Benchmark for PdHgF6 (R-3)

Lattice constant c: calculated: DFT (r2SCAN) 14.69 Å | experiment: 14.2 Å (powder)
Lattice constant a: calculated: DFT (r2SCAN) 5.1 Å | experiment: 5 Å (powder)